With TASK on r²SCAN geometries, we obtain for N-doped Si (Fd-3m, 9.2×10²⁰ cm⁻³, 1.85 at.% substitutional N) (ordered neutral dopants, r2SCAN lattice parameters of the pristine host, site symmetry 3m, spin-orbit coupling neglected) (remark: not checked against measurements; another form is close in energy, and other methods may prefer it) a computed mean energy of the minority-spin impurity band in the gap (above the valence band edge) of 0.99 eV, a computed bottom of the minority-spin impurity band in the gap (above the valence band edge) of 0.34 eV, a computed top of the minority-spin impurity band in the gap (above the valence band edge) of 1.29 eV, a filling of the minority-spin impurity band in the gap of 0.0 %, a share on N of the minority-spin impurity band in the gap of 13 % and a share on N's neighbors of the minority-spin impurity band in the gap of 35 %.

Calculations on dissociative ionization of gaseous Mo(NH₂)₂ to Mo(NH₂)⁺ + NH₂ + 2e⁻ by electron impact with PBE0-D3(BJ)//ωB97X-D3(BJ) (remark: not checked against measurements) yield a thermochemical threshold energy at 0 K of 10.30 eV.